RuCp2 adsorbed on Ru(10-15) precovered with 8.9 O per nm², A = 1.69 nm²
functional: rev-vdW-DF2
remark: the layer rearranges into a higher form than its reference, and a lower one may exist; an adsorbate's ring lies on the surface, and has nearly left its metal; the layer has a lower arrangement that the search missed; the search may have missed a lower arrangement of the layer
net charge of the adsorbed species by Bader analysis: -0.12 e
change in work function due to adsorption: -0.79 eV
harmonic ν_max of the adsorbate: 3136 cm-1